| compound | space group | system | method | remark | result |
|---|---|---|---|---|---|
| Hf5 Rh4 Sc1 | P4/mmm, no. 123 | - | r2SCAN-L | - | mean density of states in a window of roughly ±0.2 eV centred on EF 0.959 states/eV per atom |
| C1 V2 W1 | Cmcm, no. 63 | uniaxial strain ε = +2% along [100] | AM05 | - | mean density of states in a window of roughly ±0.2 eV centred on EF 0.487 states/eV per atom |
| FeCo2PtN | P4/mmm | +2% biaxial strain in the (001) plane, other dimensions held | DFT (LDA) | - | mean density of states in a window of roughly ±0.2 eV centred on EF 0.995 states/eV per atom; spin polarization near the Fermi level -53.93 %; maximum site-projected spin moment 2.393 μ_B; energy relative to the unstrained structure 16.15 meV per atom; mean in-plane stress σ∥ (positive = tensile) 12.02 GPa |
| A15 Zr3Au | Pm-3n | - | DFT (r2SCAN) | - | mean density of states in a window of roughly ±0.2 eV centred on EF 0.971 states/eV per atom |
| C4 Zr3 | Immm, no. 71 | same cell size and shape as Zr3B4 | optB88-vdW | - | mean density of states in a window of roughly ±0.2 eV centred on EF 0.352 states/eV per atom |
| C1 Ge7 | Pmm2, no. 25 | ε_biax = +2% in the (010) plane | hybrid DFT (HSE06) | - | mean density of states in a window of roughly ±0.2 eV centred on EF 0.021 states/eV per atom |
| ScHfIrCo | F-43m | -2% biaxial strain in the (110) plane | vdW-DF | - | mean density of states in a window of roughly ±0.2 eV centred on EF 0.644 states/eV per atom; mean magnitude of the group velocity on the Fermi surface 3.642 10⁵ m/s; spin polarization near the Fermi level -0.97 %; maximum site-projected spin moment 0.765 μ_B |
| Ag2 Hg1 Mg3 | P4/mmm, no. 123 | - | DFT (LDA) | - | mean density of states in a window of roughly ±0.2 eV centred on EF 0.299 states/eV per atom |
| Bi5 In1 Ti3 | P6/mmm, no. 191 | - | M06-SX | doubtful | mean density of states in a window of roughly ±0.2 eV centred on EF 0.258 states/eV per atom |
| Ag1 Mn2 Sn1 Te4 | I-42m, no. 121 | same cell size and shape as Mn2AgSnSe4 | DFT (LDA) | - | mean density of states in a window of roughly ±0.2 eV centred on EF 0.420 states/eV per atom; maximum site-projected spin moment 3.811 μ_B |
| Ga1 Zn2 Zr1 | I4/mmm, no. 139 | - | DFT (r2SCAN) | - | mean density of states in a window of roughly ±0.2 eV centred on EF 0.528 states/eV per atom; mean magnitude of the group velocity on the Fermi surface 5.881 10⁵ m/s |
| Mo1 Nb2 Se4 Te2 | P3m1, no. 156 | uniaxial strain ε = -1% along [1-100] | OFR2 | - | mean density of states in a window of roughly ±0.2 eV centred on EF 0.790 states/eV per atom |